DFT results

A complex of a N-on-O substitution and a Ca-on-Hf substitution in monoclinic HfO<sub>2</sub> (charge +2, spin 1/2, on the O site with 3 Hf at a mean 2.08 Å, about C1 symmetry) was studied in hybrid DFT (HSE06), where its total spin population on the Ca atoms equals 0.00 electrons, its total spin population on the Hf atoms equals 0.03 electrons, its total spin population on the N atoms equals 0.63 electrons and its total spin population on the O atoms equals 0.34 electrons.

Within PBEsol on HSE06 geometries, Ca on Ga's site next to Cl on O's site in β-Ga2O3 (C2/m) (charge +1, spin 1/2, on the O site with 3 Ga at a mean 1.91 Å and the Ga site with 6 O at a mean 2.00 Å, about C1 symmetry) is found to have a total spin population on the Ca atoms of 0.00 electrons, a total spin population on the Cl atoms of 0.00 electrons, a total spin population on the Ga atoms of -0.01 electrons and a total spin population on the O atoms of 1.01 electrons.